{"formula": "gaseous AlMe3(OH2)", "case": "name: aquatrimethylaluminium", "xc": "binary-encounter-Bethe (BEB) theory on G0W0 levels//ωB97X-D3(BJ)", "remark": "not checked against measurements", "total electron-impact ionization cross section Q_ion(70 eV) [Å²]": 16.1, "total electron-impact ionization cross section Q_ion(100 eV) [Å²]": 15.4, "total electron-impact ionization cross section Q_ion(200 eV) [Å²]": 12.0, "total electron-impact ionization cross section Q_ion(500 eV) [Å²]": 6.89, "total electron-impact ionization cross section Q_ion(1000 eV) [Å²]": 4.15}
{"formula": "α-aluminum(III) oxide", "sg": "R-3c", "case": "germanium–germanium complex (Ge_Al–Ge_Al), charge -1, spin 1/2, about C1 symmetry, nucleus: O with 3 Al at 1.81 to 1.97 Å and 1 Ge at 1.97 Å, 1.97 Å from the atom with the most spin", "xc": "HSE06", "remark": "this charge is never the stable one", "atomic p spin population ρ_p (PAW sphere) [electrons]": 0.085}
{"formula": "diamond-cubic germanium", "sg": "Fd-3m", "case": "carbon–carbon complex (C_Ge–C_Ge), net spin 0 μB at charge -2 and 1 μB at charge -3, in a metastable form at charge -2", "xc": "r2SCAN", "remark": "a lower electronic state was found; the pair isn't bound at some charges; other motions may carry the capture; such barriers missed their lab check, and real ones can be far lower", "Marcus barrier for hole capture in charge state -3 [eV]": 0.37}
{"formula": "amorphous In-Zn mixed oxide with a molar In-to-Zn ratio of 1:1", "case": "H atom (neighbours Zn at 1.58 Å (which has 2 O), In at 2.15 Å (5 O), In at 2.42 Å (4 O); nearest O at 2.51 and 2.52 Å) at an O vacancy with one H 2.0 Å away (charge -1; as H on metal; the missing O was bonded to 1 In and 3 Zn; the metals nearest to the vacant site are In at 1.6 Å, Zn at 1.9 Å, Zn at 2.1 Å, Zn at 2.6 Å and Zn at 3.3 Å)", "xc": "HSE06 on r2SCAN geometries", "remark": "such values missed their lab check, which had only other elements; a learned potential made the glass; it may ionize in a larger cell; metals trap two of the electrons, and in HSE06 such forms are almost never as stable as charge +1", "C_Q(²H) [MHz]": 0.073, "EFG asymmetry parameter η": 0.11}
{"formula": "wurtzite AlN", "sg": "P63mc", "case": "Mg on Al's site next to Mg on Al's site, charge 0, spin 1, about Cs symmetry, nucleus: Al with 4 N at 1.86 to 1.90 Å, 1.87 Å from the atom with the most spin, mean of 2 alike", "xc": "r2SCAN on HSE06 geometries", "remark": "the isotropic part lacks core polarization", "²⁷Al isotropic hyperfine coupling constant [MHz]": -12.6, "axial part b of the aluminum-27 hyperfine interaction (A∥ = A_iso + 2b) [MHz]": 0.28}
{"formula": "Si4O5N2 with an amorphous structure", "case": "one NH3 molecule, at one cell's bottleneck, in a ring of 7 Si, 3 N and 4 O atoms, centred 1.95 Å from the nearest atom of the undisturbed glass, closest contact H to O 2.32 Å, at the transition state", "xc": "r2SCAN+rVV10", "remark": "a learned potential made the glass", "ω_harm of the guest (highest mode, fixed host) [cm^-1]": 3590, "2nd highest harmonic frequency of the guest (host atoms fixed) [cm^-1]": 3560, "3rd highest harmonic eigenfrequency of the guest with the glass immobilised [cm^-1]": 3460, "guest harm. vib. freq. (4th highest, glass fixed) [cm^-1]": 1640, "guest harm. vib. freq. (5th highest, glass fixed) [cm^-1]": 1620, "guest harm. vib. freq. (6th highest, glass fixed) [cm^-1]": 1170}
{"formula": "Ge4 S3 Se1", "sg": "P-1", "case": "phosphorus-on-germanium substitution, an ordered alloy, on the 2i site with 2 S + 1 Se neighbours at a mean 2.47 Å", "xc": "HSE06", "remark": "this method missed its lab check", "highest thermodynamically stable charge state [e]": 1, "lowest stable charge state [e]": -1}
{"formula": "a Si vacancy near the interface of pseudomorphic Si on Si0.75Ge0.25(001)", "case": "2.0 Å into the Si from interface 1, at a site bonded to 4 Si", "xc": "HSE06", "remark": "one site in one model", "net magnetic moment (spin only) in charge state +2 [μB]": 0.00, "minimum Si–Si distance across the vacancy (q = +2) [Å]": 3.84}
{"formula": "Si2N2O", "sg": "Cmc21", "case": "sinoite structure, axes c < b < a, in tension along [001], other stresses relaxed", "xc": "r2SCAN", "volume change at 15% tensile strain [%]": 11.0, "volume change at 17.5% tensile strain [%]": 12.5, "volume change at 20% tensile strain [%]": 14.2, "volume change at 22.5% tensile strain [%]": 15.5, "volume change at 25% tensile strain [%]": 17.3}
{"formula": "amorphous In-Ga-Zn oxide (In:Ga:Zn = 1:3:6)", "case": "Zn atom (bonded to 4 O; 3.67 Å from the defect) (the higher in coupling of 2 such) at interstitial H (charge -1; as H on metal; nearest metals Zn at 1.7 Å, Zn at 1.9 Å, Zn at 2.0 Å, Zn at 3.1 Å and Zn at 3.4 Å)", "xc": "LAK on r2SCAN geometries", "remark": "such values missed their lab check; a learned potential made the glass; usually not the lowest form at this charge; includes a lasting rearrangement of the glass", "⁶⁷Zn quadrupole coupling constant (C_Q) [MHz]": 19.2}
{"formula": "AlH3(N(CH3)3) adsorbed on Mo(110) precovered with 2.3 acac per nm²", "case": "1.75 nm² cell, acac: acetylacetonate", "xc": "RPBE//rev-vdW-DF2", "remark": "the same calculation in rev-vdW-DF2 missed its lab check on clean surfaces; it may split as it lands; the layer has a lower arrangement that the search missed", "ΔE_ads (negative for stable adsorption) [eV]": -1.27}
{"formula": "wurtzite gallium mononitride", "sg": "P6_3mc", "case": "iron–tin complex (Fe_Ga–Sn_Ga), charge 0, spin 2, about Cs symmetry, nucleus: Fe with 4 N at 2.00 to 2.10 Å, part of the defect and with the most spin", "xc": "HSE06", "site spin magnetisation (Voronoi-cell integration) [electrons]": 3.639, "s-projected spin magnetization within the atom's PAW sphere [electrons]": 0.024, "atomic p spin population ρ_p (PAW sphere) [electrons]": 0.063, "d-orbital spin population in the atom's PAW sphere [electrons]": 3.447}
{"formula": "dissociation Si3H8* → SiH3SiHSiH3* + H* on the mixed Ru/Si-terminated RuSi(110) surface (CsCl structure) precovered with 6.2 CO per nm²", "case": "0.97 nm² cell", "xc": "harmonic transition-state theory on rev-vdW-DF2", "remark": "this method missed its lab check on clean surfaces' barriers; the barrier may be too high, as the path starts above the reactants' lowest state", "log₁₀ of the reaction probability per gas-surface collision at 300 °C, without blocking by the layer": -1.9}
{"formula": "first transition state in the aqueous oxidation of the Si-Si bond of Si(SiH3)(OH)2-SiH3 (a cluster model of silicon) by HO2⁻", "case": "2 further explicit waters, etchant at 1 mol/L, multistep oxidation; at this point: Si-O forms", "xc": "ωB97M-V/SMD//B3LYP-D4", "Si-Si WBO (bond to leaving group)": 0.90, "net atomic charge of the silicon centre from intrinsic atomic orbitals [e]": 1.11, "leaving Si atom charge (IAO) [e]": 0.29, "WBI(Si–O, forming)": 0.20}
{"formula": "an extra Mo atom in amorphous TeO2", "case": "charge +5, mean over cells' lowest sites", "xc": "r2SCAN", "remark": "a learned potential made the glass", "Bader effective charge of Mo, positive for electron loss [e]": 2.59, "net spin moment [μB]": 1}
{"formula": "a shorted capacitor of polar (Pca21) Hf0.5Zr0.5O2 (111) between Ru(0001) electrodes", "case": "6 cation planes thick, ordered alloy, hcp Ru strained to fit the film, abrupt single-domain model, polarization counted from cubic fluorite, with In in place of all the outermost cations and 1/2 O removed for each outermost cation at its top interface, polarized away from the top interface, planes counted from the interface that the polarization points away from", "xc": "r2SCAN+rVV10", "remark": "not checked against measurements", "plane-resolved DOS at E = E_F in cation plane no. 1 [per eV per cation]": 0.069, "plane-resolved DOS at E = E_F in cation plane no. 2 [per eV per cation]": 0.0040, "plane-resolved DOS at E = E_F in cation plane no. 3 [per eV per cation]": 0.00022, "plane-resolved DOS at E = E_F in cation plane no. 4 [per eV per cation]": 0.00029, "plane-resolved DOS at E = E_F in cation plane no. 5 [per eV per cation]": 0.0054, "plane-resolved DOS at E = E_F in cation plane no. 6 [per eV per cation]": 0.11}
{"formula": "the reaction AlI3* → AlI2* + I* on Al-terminated γ-TiAl(110) precovered with 4.4 N(CH3)2 per nm²", "case": "1.37 nm² cell", "xc": "r2SCAN+rVV10//rev-vdW-DF2", "remark": "the same calculation in rev-vdW-DF2 missed its lab check on clean surfaces' barriers; the surface itself rearranges; the layer rearranges into a higher form than its reference, and a lower one may exist; the saddle has no imaginary mode on a rigid slab; the slab's lower magnetic state isn't used", "activation barrier relative to the adsorbed reactant [eV]": 1.02}
{"formula": "β-Si3N4(0001) surface with 6.0 NH2 and 6.0 NH groups per nm²", "case": "Si atom (in a molecule with no bond to the surface; bonded to 3 O and C) of intact adsorbed SiPh(OMe)3, coverage 0.67 per nm²", "xc": "r2SCAN ΔSCF on r2SCAN+rVV10 geometries", "remark": "its lab check passed, but had no case like this", "Si 2p3/2 binding energy (referenced to the vacuum level of the adsorbate-free surface, calibrated to one measured line) [eV]": 106.59, "Si 2p3/2 CLS relative to the substrate component [eV]": 1.92, "Si 2p3/2 initial-state shift vs. the substrate line [eV]": 1.13, "screening component of the substrate-referenced silicon 2p3/2 binding-energy shift [eV]": 0.79}
{"formula": "WN", "sg": "Pm-3m", "case": "Ir on W's site, rich limits set by the pure elements or spontaneous vacancies, ignoring other compounds", "xc": "optB86b-vdW on r2SCAN geometries", "remark": "not checked against measurements", "defect formation energy of dissolved Ir, W-rich chemical potentials, bulk Ir reference [eV]": 2.21, "defect formation energy of dissolved Ir, N-rich chemical potentials, bulk Ir reference [eV]": 1.12}
{"formula": "the reaction CHCHCHCH* → CHCHCCH* + H* on Hf/N-terminated HfN(100)", "xc": "r2SCAN+rVV10//rev-vdW-DF2", "remark": "not checked against measurements", "reaction energy relative to isolated adsorbed species, without coadsorbate interactions [eV]": 0.42}
{"formula": "hydroxylated (001) face of anatase-phase TiO2 bearing 4.7 terminal OH groups per square nanometer", "case": "surface Ti atom (bonded to 4 O, and to O of the adsorbate; 1.5 Å below the adsorbate-free surface's top heavy atom) beside the adsorbed product of the step OH* + tBuOH → OtBu* + H2O, coverage 0.78 per nm²", "xc": "PBEsol ΔSCF on r2SCAN+rVV10 geometries", "remark": "the real surface's full reconstruction is left out; the product may have lower forms; less sure for a transition metal in a compound", "Ti 2p3/2 CLS relative to the substrate component [eV]": -0.31}
{"formula": "amorphous mixed oxide of indium, gallium and zinc in the atomic proportions 1:4:1", "case": "O atom (bonded to 3 Ga; to 2 Ga without the defect; 2.34 Å from the defect) at interstitial H (charge -1; as H on metal; nearest metals Ga at 1.6 Å, Ga at 1.6 Å, Ga at 2.5 Å, Ga at 3.1 Å and Ga at 3.3 Å)", "xc": "HSE06 on r2SCAN geometries", "remark": "such values missed their lab check; a learned potential made the glass; usually not the lowest form at this charge; includes a lasting rearrangement of the glass", "oxygen-17 quadrupolar coupling C_Q [MHz]": 4.11}
{"formula": "the gas-phase ion-pair formation e⁻ + WMe5 → WMe4⁺ + CH3⁻ + e⁻", "xc": "CCSD(T)//ωB97X-D3(BJ)", "remark": "not checked against measurements", "reaction threshold energy from thermochemistry at 0 K [eV]": 8.42}
{"formula": "clean Rh(111)", "case": "ordered monolayer of the amine C10H6F17N (R-NH2 → RNH2*, R = 1H,1H,2H,2H-perfluorodecyl), 2.3 molecules per nm², 1 per cell", "xc": "rev-vdW-DF2", "remark": "this kind of calculation missed its lab check; such tilts were far too large", "off-normal tilt of the molecular chains [°]": 57}
{"formula": "hafnium zirconate", "sg": "Pc", "case": "strontium-on-hafnium substitution, net spin 1 μB at charge -1 and 0 μB at charge -2", "xc": "HSE06", "remark": "one charge is never the lowest (negative U); the host also self-traps holes; from an extrapolated curve; such barriers missed their lab check, and real ones can be far lower", "classical activation energy for hole capture at charge -2, from the CC diagram [eV]": 0.01, "Marcus barrier for hole capture in charge state -2 [eV]": 0.03}
{"formula": "Ca/Sn co-doped zinc-blende AlN (16.7% Ca and 16.7% Sn, as fractions of cation sites)", "case": "stress-free, one quasi-random Al32Ca8Sn8N48 cell", "xc": "PBEsol", "remark": "not checked against measurements", "unit-cell parameter a [Å]": 4.602}
{"formula": "amorphous Ga-Zn mixed oxide with a molar Ga-to-Zn ratio of 2:1", "case": "H atom (of a hydroxyl; nearest O at 0.994 and 1.66 Å; its O has Ga at 1.86 Å (which has 5 O), Ga at 1.93 Å (5 O)) at interstitial H (charge -1; as a hydroxyl; nearest metals Ga at 2.4 Å, Ga at 2.4 Å, Ga at 2.7 Å, Zn at 2.8 Å and Ga at 3.1 Å)", "xc": "HSE06 on r2SCAN geometries", "remark": "such values missed their lab check, which had only other elements; a learned potential made the glass; metals trap two of the electrons; includes a lasting rearrangement of the glass", "C_Q(²H) [MHz]": 0.203, "EFG asymmetry parameter η": 0.10}
{"formula": "the aqueous cleavage of the Si-O bond of Si(OH)3-OHf(OH)3 (a cluster model of a silicate of Hf) by F⁻", "case": "3 further explicit waters, etchant at 1 mol/L, associative path", "xc": "ωB97M-V/C-PCM//B3LYP-D4", "remark": "this method missed its lab check; the metal has fewer neighbors than in many solids, so may react far more easily than its film; the metal may hold too few waters; forms with a further bridge, which can be much lower, were left out", "effective activation Gibbs energy at 25 °C (maximum rise above the lowest preceding minimum, reactants included) [kJ mol⁻¹]": 64.9, "base-10 logarithm of the per-bond Eyring rate in s⁻¹ at 25 °C and an etchant concentration of 1 mol L⁻¹": 1.4}
{"formula": "amorphous In-Ga-Zn oxide (In:Ga:Zn = 1:1:4)", "case": "Zn atom (neighbours O at 1.92, 2.00 and 2.12 Å; H at 1.63 Å; nearest metal Ga at 2.93 Å; 1.64 Å from the defect) at an O vacancy with one H 3.8 Å away (charge -1; as H on metal; the missing O was bonded to 1 In, 1 Ga and 2 Zn; the metals nearest to the vacant site are Zn at 1.6 Å, In at 1.6 Å, Zn at 2.1 Å, Zn at 2.4 Å and Ga at 2.9 Å)", "xc": "r2SCAN", "remark": "such values missed their lab check; a learned potential made the glass; it may ionize in a larger cell; metals trap two of the electrons, and in HSE06 such forms are almost never as stable as charge +1; the sign means little, as η is near 1", "⁶⁷Zn quadrupole coupling constant (C_Q) [MHz]": 23.9, "EFG asymmetry parameter η": 0.88}
{"formula": "low-density a-InGaZnO4 (ρ = 5.24 g/cm³)", "case": "Zn atom (with a share of the trapped electrons; neighbours O at 2.01, 2.02 and 2.03 Å; nearest metal Zn at 2.56 Å; 1.86 Å from the defect) at an O vacancy with one H 3.7 Å away (charge -1; as H on metal; the missing O was bonded to 1 In and 2 Zn; the metals nearest to the vacant site are In at 1.7 Å, Zn at 1.8 Å, Zn at 1.9 Å, Zn at 2.5 Å and Zn at 3.2 Å)", "xc": "LAK ΔSCF on r2SCAN geometries", "remark": "not checked against measurements; a learned potential made the glass; metals trap two of the electrons, and in HSE06 such forms are almost never as stable as charge +1; without the cell's charged background, about 0.2 eV higher per unit of positive charge", "ΔBE(Zn 2p) relative to the Zn mean in the defect-free film [eV]": 0.12}
{"formula": "gas-phase protonolysis of Ni(acac)2 with HCOOH, forming Ni(HCOO)(acac) and enol Hacac", "case": "Hacac: acetylacetone (enol), acac: acetylacetonate", "xc": "PW6B95-D3(BJ)//ωB97X-D3(BJ)", "remark": "the same calculation in ωB97M-V missed its lab check on transition metals' reaction enthalpies; a ground state's spin is unsure", "heat of reaction ΔH at 298 K [kJ mol⁻¹]": 29.9}
{"formula": "hydroxylated monoclinic-phase HfO2(-111) slab with 2.3 on-top OH, 2.3 bridging OH and 2.3 H2O per nm²", "case": "reaction O-H* + AlMe3 → O-AlMe2* + CH4 (first ligand exchange), 1.31 nm² cell", "xc": "r2SCAN+rVV10", "Bader charge of the reacting H atom at the transition state [e]": 0.46, "Bader charge of the reacting Al atom at the transition state [e]": 2.44, "Bader charge of the reacting C atom at the transition state [e]": -0.67}